| compound | space group | method | result |
|---|---|---|---|
| double perovskite RuYbSr2O6 | - | r2SCAN | convex hull distance ΔE_hull 0.0 meV/atom; cohesion energy 5.54 eV atom⁻¹; ρ_calc 6.76 g/cm3; formation energy E_f calculated with spin–orbit coupling (SOC) -2.657 eV atom⁻¹ |
| Bi2AuSb2 | C2/m, no. 12 | r²SCAN+rVV10 | mean atomic volume 27.9 Å3/atom |